First-principles data

When MgRhPd2B (P4/mmm) is calculated with r2SCAN meta-GGA, the lightness in the CIE L*a*b* color space is 85, the a* is -3, the b* coordinate in CIELAB colour space is 3 and the C* value in CIELAB color space is 4. We ran r2SCAN meta-GGA on Ga2ZnNiLa (Imm2) and found that its lightness in the CIE L*a*b* color space is 76, its a* is 3, its b* coordinate in CIELAB colour space is -1 and its C* value in CIELAB color space is 3. We ran r2SCAN meta-GGA on ScPdP (P21/m) and found that its interband contribution to ε_2 at 0.5 eV is 21, its interband contribution to ε_2 at 0.75 eV is 17, its interband contribution to ε_2 at 1 eV is 13, its interband contribution to ε_2 at 1.25 eV is 15, its interband contribution to ε_2 at 1.5 eV is 15 and its interband contribution to ε_2 at 2 eV is 18. We ran r2SCAN meta-GGA on PdRhLa2Ge4 (Amm2) and found that its mean imaginary part of the interband dielectric function from 800 to 2500 nm is 25. When NiCoSc4 (C2/c) is calculated with r2SCAN meta-GGA (remark: elastically unstable), the C46 is -3.0 GPa. When RuLa2Se (P4mm) is calculated with r²SCAN+rVV10, the lightness in the CIE L*a*b* color space is 67, the a* is 6, the b* coordinate in CIELAB colour space is 11 and the C* value in CIELAB color space is 12. We ran r2SCAN meta-GGA on PdBaGe2 (R-3m) and found that its distance between the nearest palladium and germanium atoms is 2.60 Å and its distance between the nearest barium and germanium atoms is 3.35 Å. We ran r2SCAN meta-GGA on Ag2Cu3Pd6 (R-3m) and found that its mean imaginary part of the interband dielectric function from 800 to 2500 nm is 31. We ran r2SCAN meta-GGA on Pd3NiTi (C2/m) and found that its resistivity–mean free path product along the worst axis is 22.3 ×10⁻¹⁶ Ω m². We ran HSE06 hybrid DFT on Zn6Ag4F19 (C2) and found that its max abs(m) in Ag atomic spheres is 0.53 μB and its max abs(m) in F atomic spheres is 0.21 μB. When PdFeCaGe2 (I-4m2) is calculated with r2SCAN meta-GGA, the net magnetization is 0.00 Bohr magnetons per atom. We ran r2SCAN meta-GGA on Mn2GaB2 (Cmmm) and found that its mean imaginary part of the interband dielectric function from 800 to 2500 nm is 28. When AlIn3Ag6 (P2_1/m) is calculated with r2SCAN meta-GGA, the E_form is 0.00 eV per atom. When Rh2Ca3H (C2/c) is calculated with r2SCAN meta-GGA, the mean imaginary part of the interband dielectric function from 800 to 2500 nm is 16. When RuCoPbO6 (P312) is calculated with r²SCAN+U, the total DOS at the Fermi energy calculated with SOC is 0.13 per eV per atom. When K2YbHgF6 (C2) is calculated with r2SCAN meta-GGA, the volume per atom is 18.2 Å³/atom. When Sn4Rh6La (P-6m2) is calculated with r2SCAN meta-GGA, the La 5d PDOS at E_F (states/eV/La atom) is 0.39, the La 4f PDOS at E_F (states/eV/La atom) is 0.052, the Rh 4d PDOS at E_F (states/eV/Rh atom) is 0.44, the Sn 5s PDOS at E_F (states/eV/Sn atom) is 0.055 and the Sn 5p PDOS at E_F (states/eV/Sn atom) is 0.16. When Ti4Fe7Ge6 (Im-3m) is calculated with r2SCAN meta-GGA, the real part of the dielectric function at 633 nm is 5.0 and the dielectric loss factor ε″ at 633 nm wavelength is 22. We ran r2SCAN meta-GGA on V5B2S (I4/mcm) and found that its interband contribution to ε_2 at 3 eV is 17 and its interband contribution to ε_2 at 5 eV is 12. We ran r²SCAN+rVV10 shifted to the HSE06 gap on HgNa2SiS4 (I-4) and found that its long-wavelength refractive index is 2.15, its high-frequency relative permittivity is 4.63, its n(589 nm) is 2.26, its Δn(λ → ∞) is 0.045, its birefringence (λ = 589 nm) is 0.036 and its Abbe no. is 14. When Au4Cu2Ca (I4/mmm) is calculated with r2SCAN meta-GGA, the interband contribution to ε_2 at 0.5 eV is 26, the interband contribution to ε_2 at 0.75 eV is 31, the interband contribution to ε_2 at 1 eV is 48, the interband contribution to ε_2 at 1.25 eV is 27, the interband contribution to ε_2 at 1.5 eV is 23 and the interband contribution to ε_2 at 2 eV is 12. We ran r²SCAN+rVV10 on C13H13N3OS (P21) and found that its average atomic basin volume of carbon from Bader analysis is 10.1 Å^3, its average atomic basin volume of hydrogen from Bader analysis is 5.3 Å^3, its average atomic basin volume of oxygen from Bader analysis is 17.1 Å^3, its average atomic basin volume of nitrogen from Bader analysis is 13.5 Å^3 and its average atomic basin volume of sulfur from Bader analysis is 31.5 Å^3. We ran r2SCAN meta-GGA on In2AuPt2MgLa3 (Amm2) and found that its unscreened intraband plasma energy is 3.14 eV, its minimum unscreened plasma energy over polarizations is 2.41 eV, its lowest plasmon excitation energy is 11.92 eV, its negative of the ratio of the real to the imaginary part of the permittivity at 633 nm is 0.17, its percentage of solar radiation absorbed by an opaque slab is 42 % and its visible light transmittance of a 10 nm film is 26 %. We ran r2SCAN meta-GGA on Zn3Mg4 (R-3) and found that its unscreened intraband plasma energy is 7.12 eV, its minimum unscreened plasma energy over polarizations is 7.05 eV, its lowest plasmon excitation energy is 11.57 eV, its negative of the ratio of the real to the imaginary part of the permittivity at 633 nm is 1.3, its percentage of solar radiation absorbed by an opaque slab is 14 % and its visible light transmittance of a 10 nm film is 16 %. We ran r2SCAN meta-GGA on Sc2Y2Ge2N (I4/mmm) and found that its shear modulus is 66.2 GPa, its elastic modulus (E) is 163 GPa, its lateral contraction ratio ν is 0.23, its crystal density is 5.07 g/cm^3, its bulk modulus (K) is 99.1 GPa and its universal anisotropy index A^U is 0.27. When Al2InAg4 (P3m1) is calculated with r2SCAN meta-GGA, the free-carrier plasma frequency is 6.22 eV, the Fermi velocity v_F (rms) is 9.93 ×10⁵ m/s, the product of resistivity and mean free path is 13.6 ×10⁻¹⁶ Ω m², the smallest intraband plasma frequency is 5.60 eV, the Drude plasma energy (maximum over directions) is 6.51 eV and the product of resistivity and electron mean free path along the most favourable axis is 11.9 ×10⁻¹⁶ Ω m². When PuLaCs2O6 (Fm-3m) is calculated with r²SCAN+U, the distance between the nearest plutonium and oxygen atoms is 2.02 Å, the distance between the nearest lanthanum and oxygen atoms is 2.45 Å and the distance between the nearest cesium and oxygen atoms is 3.17 Å. When PdRh6Co (C2/m) is calculated with r2SCAN meta-GGA, the Pd quadrupolar coupling magnitude is 16.1 MHz and the frequency of the uppermost Pd NQR line is 4.77 MHz. We ran r2SCAN meta-GGA on Nb8O56P15 (P1) and found that its C11 is 82.8 GPa, its C12 is 30.0 GPa, its C13 is 15.5 GPa, its C22 is 89.9 GPa, its C23 is 25.7 GPa and its C33 is 117 GPa. When BiAcO4 (I4_1/a) is calculated with r2SCAN meta-GGA, the distance between the nearest bismuth and oxygen atoms is 2.01 Å and the distance between the nearest actinium and oxygen atoms is 2.58 Å. We ran r2SCAN meta-GGA on Hf5ZrAl3 (P63/mcm) and found that its interband contribution to ε_2 at 0.5 eV is 28, its interband contribution to ε_2 at 0.75 eV is 18, its interband contribution to ε_2 at 1 eV is 26, its interband contribution to ε_2 at 1.25 eV is 27, its interband contribution to ε_2 at 1.5 eV is 25 and its interband contribution to ε_2 at 2 eV is 17. We ran r²SCAN shifted to the HSE06 gap on TlCuSeO5H (P2_1/m) and found that its direct absorption edge (α = 1 μm⁻¹) is 4.07 eV, its theoretical E_onset − E_g is 0.23 eV, its direct absorption edge (α = 10 μm⁻¹) is 4.43 eV, its α_direct at λ = 589 nm is 0.00 per μm and its theoretical maximum power conversion efficiency of a 0.5 μm thick solar cell from direct absorption is 0.0 %.